Calculated properties

Fe13Ni (space group Amm2), +0.75% (100) biaxial strain
functional: DFT (PBEsol)
remark: doubtful
magnetic moment: 0.10 μB/atom